DFT results

W3MoS8 [Imm2], -1.5% uniaxial strain along [100]; PBE+D3(BJ); strain energy per atom: 3.119 meV/atom; stress along the uniaxial loading direction (positive for tension): -3.760 GPa
YScInN₃ [C2/m, no. 12], C2/m order with 57% unlike pairs; r²SCAN; ΔH_f: -1.35 eV atom⁻¹
InGa₆AlN₈ [Pm, no. 6], -1% biaxial strain in the (010) plane; GFN1-xTB (tight binding); strain energy per atom: 1.579 meV/atom; average in-plane stress (tensile positive): -1.908 GPa
Ba2BiTaO6 [Amm2], started as Cm; GGA-PBEsol; average volume per atom: 16.7 Å³ per atom
cupric oxide [P4₂/mmc, no. 131]; TPSS; near-Fermi-level density of states (DOS, window half-width ≈ 0.2 eV): 0.542 states/eV per atom; average Fermi velocity: 3.074 10⁵ m/s
HfVO₄ [Cmmm, no. 65], +1.5% biaxial strain in the (001) plane; CHGNet 0.3.0 (machine-learned potential); strain energy per atom: 4.635 meV/atom; average in-plane stress (tensile positive): 4.434 GPa
LaAsO4 [I41/amd], at 8 GPa; LDA (remark: without LO-TO splitting); top zone-centre optical mode: 900 cm-1
BaSr₂Ge₃O₉ [P4/mmm, no. 123], +4.5% biaxial strain in the (110) plane; r²SCAN+D3(BJ); near-Fermi-level density of states (DOS, window half-width ≈ 0.4 eV): 0.179 states/eV per atom
Ta₂MoCN₂ [Amm2, no. 38], +2.4% shear strain between [001] and [100]; r²SCAN; average distance from each atom to its closest neighbor: 2.056 Å; shortest center-to-vertex distance in the Ta coordination polyhedron: 2.146 Å; maximum first-shell bond length around tantalum: 2.194 Å
Hf3Ti4N7 [Immm]; vdW-DF2 (remark: doubtful: it includes the strain energy of another functional's geometry); ΔH_f: -1.85 eV atom⁻¹
MgZn₂Te₃ [Cm, no. 8], +2% uniaxial strain along [100]; r²SCAN; maximum first-shell bond length around magnesium: 2.809 Å; ⟨ε_⊥⟩: -0.610 %
TiSiC2 [P3m1]; GGA-PBEsol; average volume per atom: 11.6 Å³ per atom
Zr3Cl4F2, sheet; HSE06@PBE; computed energy gap: 1.70 eV
geikielite (MgTiO3) [R-3], +1% biaxial strain in the (0001) plane; GGA-PBEsol; computed minimum direct band gap: 3.530 eV; vs lab value: unstrained MgTiO3 (R-3): band gap = 3.7 eV (298 K)
VNbC2 [P-6m2], at 10 GPa; r²SCAN (remark: doubtful: the cells may be in different spin or electronic states, so their differences needn't come from the stated change); near-Fermi-level density of states (DOS, window half-width ≈ 0.2 eV): 0.538 states/eV per atom; average Fermi velocity: 3.436 10⁵ m/s; spin polarization near the Fermi level: 16.23 %; maximum site-projected spin moment: 0.750 Bohr magnetons
Ni₄SiGe₃ [Pm, no. 6], -2.25% biaxial strain in the (010) plane; GGA-PBEsol; maximum first-shell bond length around silicon: 2.411 Å; (010) out-of-plane strain: 2.969 %